First-principles data

Q: What does r²SCAN give for magnesium beryllium lead phosphide (MgBePb2P4) (I-4, #82)?
A: The ρ is 5.040 g/cm³, the average nearest-neighbor distance is 2.348 Å, the a-axis length is 5.690 Å, the unit-cell edge length c is 11.63 Å and the average distance from the Pb site to its 4 nearest neighbors is 2.627 Å.

Q: What does r²SCAN give for Ta2Nb2CN (Pm)?
A: The ρ is 11.56 g/cm³, the average nearest-neighbor distance is 2.175 Å, the a-axis length is 4.905 Å, the lattice constant b is 3.115 Å, the unit-cell edge length c is 5.391 Å and the angle β between the conventional lattice vectors a and c is 90.06 degrees.

Q: What does r²SCAN give for hafnium titanium nitride (Hf3TiN3) (R3m, #160)?
A: The ρ is 11.77 g/cm³, the average nearest-neighbor distance is 2.200 Å, the a-axis length is 3.138 Å, the unit-cell edge length c is 31.04 Å and the average distance from the Ti site to its 6 nearest neighbors is 2.165 Å.

Q: What does r²SCAN give for indium gallium scandium nitride (InGa5ScN7) (R3m, #160)?
A: The ρ is 5.811 g/cm³, the average nearest-neighbor distance is 1.970 Å, the a-axis length is 3.265 Å, the unit-cell edge length c is 56.29 Å and the average distance from the N site to its 4 nearest neighbors is 2.005 Å.

Q: What does r²SCAN give for V2TiCN2 (P3m1, #156)?
A: The ρ is 5.720 g/cm³, the average nearest-neighbor distance is 2.075 Å, the a-axis length is 2.815 Å, the unit-cell edge length c is 8.030 Å and the average distance from the V site to its 6 nearest neighbors is 2.074 Å.

Task: estimate the r²SCAN result for titanium zirconium carbide (TiZr5C3) (R3, #146).
Answer: ρ 5.932 g/cm³, average nearest-neighbor distance 2.229 Å, a-axis length 5.694 Å, unit-cell edge length c 16.15 Å and average distance from the Zr site to its 3 nearest neighbors 2.295 Å

Task: estimate the r²SCAN result for intermetallic AlPd2Ga (Cmcm, #63).
Answer: ρ 8.968 g/cm³, average nearest-neighbor distance 2.630 Å, a-axis length 6.108 Å, lattice constant b 8.655 Å, unit-cell edge length c 4.337 Å and average distance from the Al site to its 14 nearest neighbors 2.821 Å

Q: What does GGA-PBEsol give for antiperovskite SnY3C?
A: The ρ is 5.848 g/cm³, the average nearest-neighbor distance is 2.616 Å, the a-axis length is 4.833 Å and the average distance from the Sn site to its 12 nearest neighbors is 3.417 Å.